RPBE on rescaled r2SCAN geometries predicts that a free-standing 3 nm thick (10-10) film of Pd2Al3 (space group P-3m1) (25 atomic layers, both faces Al-terminated) (remark: this method missed its lab check on elements' work functions) has a work function of 3.94 eV. rev-vdW-DF2 on r2SCAN+rVV10 geometries gives one Ne atom in amorphous Sc2O3 (at one cell's lowest site, centred 2.47 Å from the nearest atom of the undisturbed glass, closest contact Ne to O 2.54 Å) (remark: not checked against measurements; a learned potential made the glass) a solution energy (from the free gas, negative if bound) of 0.53 eV. r²SCAN predicts that Y substituting for Al next to C substituting for Al in alpha-Al$_2$O$_3$ (space group #167) (most favourable atomic arrangement for each defect charge) (remark: not checked against measurements) has a lowest principal value of the elastic dipole (positive if it expands the crystal) (charge -1, Fermi level at the valence band top) of 19.8 eV, a middle principal value of the elastic dipole (positive if it expands the crystal) (charge -1, Fermi level at the valence band top) of 23.3 eV and a highest principal value of the elastic dipole (positive if it expands the crystal) (charge -1, Fermi level at the valence band top) of 30.7 eV. LDA on PBEsol geometries predicts that randomly distributed Pd_Ta substitutional defects in Ta (space group #229) (concentration of 3.0 per 100 host sites) has a density of states at the Fermi level of 1.1 states/(eV atom). ωB97M-V/SMD//B3LYP-D4 gives the aqueous cleavage of the Si-O bond of SiH(SiH3)2-OH (a cluster model of silicon) by water (helped by H3PO4) (3 additional explicit water molecules, 1 M etchant, associative mechanism) (remark: this method missed its lab check) a gas-phase electronic part of the Gibbs energy barrier at 25 °C of 24.5 kJ/mol, a continuum solvation part of the Gibbs energy barrier at 25 °C of -15.5 kJ/mol, a zero-point part of the Gibbs energy barrier at 25 °C of 0.8 kJ/mol, a thermal enthalpy part of the Gibbs energy barrier at 25 °C of 2.1 kJ/mol and an entropic (-TΔS) part of the Gibbs energy barrier at 25 °C of 48.7 kJ/mol. ωB97X-D3(BJ) predicts that the reactant complex of the gas-phase protolysis Cu(iPr-amd) + HN(CH3)2 → Cu(N(CH3)2) + HiPr-amd (singlet; HiPr-amd: N,N'-diisopropylacetamidine, iPr-amd: N,N'-diisopropylacetamidinate) has a Cu-N distance (bond that the reaction breaks) of 1.89 Å, a Cu-N Mayer bond order (bond that the reaction breaks) of 0.81, a H-N distance (bond that the reaction breaks) of 1.02 Å, a H-N Mayer bond order (bond that the reaction breaks) of 0.94, a Cu-N distance (bond that the reaction forms) of 1.96 Å and a Cu-N Mayer bond order (bond that the reaction forms) of 0.51. r2SCAN + harmonic transition-state theory gives an O vacancy defect near the interface of an amorphous SiO$_2$ film with a β-Ga$_2$O$_3$(-201) substrate (5.1 Å into the amorphous SiO2 from interface 1, total charge 0, reaction: Si-Si + H2 → Si-H + H-Si) (remark: one path at one site in one model; only H's modes are counted; no tunnelling; not checked against measurements) a kinetic isotope effect on the reverse rate, hydrogen over deuterium (at 125 °C) of 2.7 and a kinetic isotope effect on the reverse rate, hydrogen over deuterium (at 400 °C) of 2.0. transition-state theory on HSE06-D3(BJ)//r2SCAN+rVV10 predicts that the reaction O-H* + InMe3 → O-InMe2* + CH4 (first ligand exchange) on GaAs(110) with Ga-OH and As-H surface groups, one on each top Ga and As atom (1.35 nm² slab cell) (remark: r2SCAN+rVV10 missed its lab check on barriers) has a log10 of the rate constant of crossing the barrier in s⁻¹ (from the adsorbed state, 300 °C) of 6.8 and a log10 of the rate constant of crossing the barrier in s⁻¹ (from the adsorbed state, 400 °C) of 7.7. r2SCAN molecular dynamics predicts that one impact of a neutral 35 eV Ar atom on (100)-oriented silicon with 10.2 × 10¹⁴ chlorine atoms/cm² added to its bare p(2×2) asymmetric-dimer surface (incidence normal to the surface, impact site 0.1 Å from the uppermost Si atom, passing 1.85 Å from Cl sitting 1.0 Å above the top and 0.10 Å from Si sitting at the top, target at 0 K, depths relative to the host's topmost atom, positive down) (remark: one trajectory, not a mean) has a kinetic energy of the projectile (at 1 fs) of 35.02 eV, a kinetic energy of the projectile (at 6 fs) of 34.90 eV, a kinetic energy of the projectile (at 11 fs) of 33.97 eV, a kinetic energy of the projectile (at 16.2 fs) of 30.00 eV, a kinetic energy of the projectile (at 22 fs) of 19.05 eV and a kinetic energy of the projectile (at 26.4 fs) of 5.51 eV. PW6B95-D3(BJ)//ωB97X-D3(BJ) predicts that the gas-phase oxygen transfer TaHCp2 + N2O → TaH(O)Cp2 + N2 (remark: the same calculation in ωB97M-V missed its lab check on activation energies; strong spin-orbit coupling is left out; a far lower saddle may exist) has an activation enthalpy at 298 K (from separated reactants, triplet path) of 28.2 kJ/mol. one-shot HSE06 on r2SCAN+rVV10 orbitals and geometries gives a free-standing (101) slab of polar orthorhombic (Pca21) Hf$_{0.5}$Zr$_{0.5}$O$_2$ with 8 cation layers (polarization along c, alternating Hf and Zr planes, 1×2 supercell, 1 O²⁻ moved from the negative to the positive surface per 74 Å² cell) (remark: this method missed its lab check; the k-mesh can miss a band edge) an ionisation energy (from the bulk band edge, polarization's positive face) of 7.83 eV and an ionisation energy (from the bulk band edge, polarization's negative face) of 7.14 eV. PBE0-D3(BJ) on r2SCAN+rVV10 geometries predicts that the reaction Si-O + NH3 → Si-NH2 + H-O of one molecule with one Si-O bond in densified form of amorphous SiO$_2$ (one typical bond, r = 1.62 Å, θ(Si–O–Si) = 125°, nearest neighbors of attacked Si: 4 O, of leaving O: 2 Si) (remark: barely checked against measurements; the glass is a bond-switching model; other bonds change too; probably about 0.2 eV too low, to judge by coupled cluster on molecules; includes the molecule's move from another atom, where it may react more easily; a higher saddle may lie on the way) has an activation barrier (from the molecule's lowest state beside the bond) of 1.66 eV. r2SCAN+rVV10 predicts that the band of the bend of OH bonded to two Hf (the higher in wavenumber of 2 such; one mode per cell) at the reacting site before the step OH* + MeSO3H → O3SMe* + H2O on hydroxylated (-111)-oriented monoclinic HfO$_2$ surface with 2.3 × 10¹⁴ terminal and 2.3 × 10¹⁴ bridging OH per cm² (lateral cell size 1.3 nm²) (remark: such values missed their lab check in r2SCAN+rVV10) has a harmonic wavenumber of 1088 cm-1 and a harmonic wavenumber with D in place of H of 789 cm-1. r²SCAN gives Re substituting for Ti in Ti$_2$N (space group #136) (remark: not checked against measurements) a solution energy (against bulk Re and bulk Ti) of 1.84 eV. r2SCAN+rVV10//rev-vdW-DF2 predicts that *NH$_2$ → *NH + *H over Rh(100) (remark: the same calculation in rev-vdW-DF2 missed its lab check) has an activation barrier from the adsorbed reactant of 1.15 eV. PBEsol ΔSCF on r2SCAN+rVV10 geometries predicts that an F atom (bonded to C, and to Zr of the surface; one of 2 alike) of intact adsorbed octafluorocyclobutane on pristine (-111) facet of m-ZrO$_2$ (θ = 0.75 nm⁻²) (remark: its lab check passed, but had no case like this) has a core-level F 1s binding energy (from the vacuum level of the adsorbate-free surface, calibrated to one measured line) of 694.01 eV. HSE06 at r2SCAN's lattice gives Mg substituting for Ga next to Fe substituting for Ga in hexagonal GaN (charge 0, Cs symmetry, local vibrational mode: the 3rd highest of 3, in a phonon gap) (remark: its lab check passed, but had no case like this) a harmonic wavenumber of 362 cm-1. r2SCAN-D4//ωB97X-D3(BJ) gives the reactant complex of the gas-phase silylation InF3 + SiHCl3 → In(SiCl3)F2 + HF (singlet) (remark: not checked against measurements) an enthalpy at 298 K relative to the separated reactants of -49.3 kJ/mol. r2SCAN+rVV10 gives a single Mo adatom on Al(111) with 0.25 ML Zr substituted into the top layer (remark: not checked against measurements; the adatom is metastable, as it's lower once it enters or rearranges the surface; functionals disagree on its spin; the added element's arrangement is assumed) a hopping diffusion barrier in the easiest direction of 0.130 eV and a barrier for exchange with a surface atom of 0.210 eV. LAK ΔSCF on r2SCAN geometries gives a Zn atom (with a share of the trapped electrons; neighbours O at 1.98, 2.01 and 2.03 Å; nearest metal In at 2.61 Å; 2.52 Å from the defect) at interstitial H (charge -1; as a hydroxyl; nearest metals Zn at 2.3 Å, In at 2.5 Å, Zn at 2.5 Å, Zn at 2.7 Å and In at 3.0 Å) in amorphous In-Zn oxide (In:Zn = 1:1) (remark: not checked against measurements; a learned potential made the glass; it may ionize in a larger cell; metals trap two of the electrons, and in HSE06 such forms are almost never as stable as charge +1; includes a lasting rearrangement of the glass; without the cell's charged background, about 0.2 eV higher per unit of positive charge) a core-level Zn 2p binding-energy shift (relative to its element's mean in the defect-free film) of -0.30 eV. r2SCAN-D4/SMD//B3LYP-D4 gives Si-N bond breaking by aqueous NH$_4$⁺/HF$_2$⁻ etchant in the Si nitride model cluster Si(NH$_2$)(OH)$_2$-N(SiH$_3$)$_2$ (3 extra explicit H2O, [preassociated etchant] = 1 M, associative mechanism) (remark: this method missed its lab check; probably overstates the barrier, as another protonated group would leave first; ωB97M-V's Si-N barriers are far below those from measured etch rates) a Gibbs energy barrier at 25 °C (largest rise from the reactants or any minimum reached first) of 33.7 kJ/mol and a log10 of the Eyring rate per bond in s⁻¹ (25 °C, 1 mol/L of preassociated etchant) of 6.9. transition-state theory with Eckart tunneling on r2SCAN-D4//ωB97X-D3(BJ) predicts that the gas-phase reaction Pt(CH$_3$)$_2$(cod) + N$_2$H$_4$ → Pt(CH$_3$)$_2$(NH$_2$)$_2$(cod) (cod: 1,5-cyclooctadiene) (remark: the same calculation in ωB97M-V missed its lab check on rates; spin-contaminated; may be far slower at low pressure) has a log10 of the rate constant in cm³ molecule⁻¹ s⁻¹ (100 °C, high-pressure limit) of -46.5, a log10 of the rate constant in cm³ molecule⁻¹ s⁻¹ (200 °C, high-pressure limit) of -39.6, a log10 of the rate constant in cm³ molecule⁻¹ s⁻¹ (300 °C, high-pressure limit) of -35.1 and a log10 of the rate constant in cm³ molecule⁻¹ s⁻¹ (400 °C, high-pressure limit) of -31.9. harmonic transition-state theory on optB88-vdW//rev-vdW-DF2 predicts that the reaction NbH3Cp2* → NbH2Cp2* + H* on Si-terminated NbSi2(10-12) precovered with 4.9 I per nm² (2.05 nm² cell) (remark: the same calculation in rev-vdW-DF2 missed its lab check on clean surfaces' barriers; the surface itself rearranges; may be too fast, as any rise to the separated fragments isn't counted) has a log10 of the forward rate constant in s⁻¹ (200 °C) of 5.7, a log10 of the forward rate constant in s⁻¹ (300 °C) of 6.9 and a log10 of the forward rate constant in s⁻¹ (400 °C) of 7.9. r²SCAN gives Y on Ti's site in amorphous Ru50Ti50 (mean over sites) (remark: not checked against measurements; a learned potential made the glass; only 1 site gave a value) a substitution energy (against bulk Y and bulk Ti) of 1.63 eV.